r²SCAN predicts that Fe3Co5 in Pmmm has a density of states within about 0.2 eV of the Fermi level of 0.650 states/eV per atom, a spin polarisation near the Fermi level of -60.45 % and a largest spin moment on one atom of 2.929 μB.
GGA-PBEsol gives MgAu8 in I4/mmm a density of states within about 0.2 eV of the Fermi level of 0.319 states/eV per atom.
TM gives CoRhSi2Sr2 in P-4m2 (+1.2% biaxial strain in the (001) plane) a density of states within about 0.2 eV of the Fermi level of 0.531 states/eV per atom.
GGA-PBEsol predicts that ZrAgGe in P4/nmm has a density of states within about 0.2 eV of the Fermi level of 0.379 states/eV per atom.
r²SCAN predicts that CaFeGe2Ir in I-4m2 (+1.5% biaxial strain in the (100) plane) has a density of states within about 0.2 eV of the Fermi level of 0.526 states/eV per atom, a spin polarisation near the Fermi level of -9.09 %, a largest spin moment on one atom of 2.838 μB, an energy relative to the unstrained cell of 4.283 meV/atom and a mean in-plane stress, positive in tension of 2.575 GPa.
BLYP gives Au7Co in Fm-3m (remark: not the ground state) a density of states within about 0.2 eV of the Fermi level of 0.614 states/eV per atom, a spin polarisation near the Fermi level of -48.56 % and a largest spin moment on one atom of 1.842 μB.
GGA-PBEsol predicts that MnB4 in Immm (-1.2% biaxial strain in the (100) plane) has a density of states within about 0.2 eV of the Fermi level of 0.157 states/eV per atom, a spin polarisation near the Fermi level of -18.78 %, a largest spin moment on one atom of 0.510 μB, an energy relative to the unstrained cell of 5.204 meV/atom and a mean in-plane stress, positive in tension of -9.770 GPa.
GGA-PBEsol gives AuY4Zn in P4/mmm (+2.4% biaxial strain in the (001) plane, other dimensions held) a density of states within about 0.2 eV of the Fermi level of 1.535 states/eV per atom, an energy relative to the unstrained cell of 11.18 meV/atom and a mean in-plane stress, positive in tension of 2.824 GPa.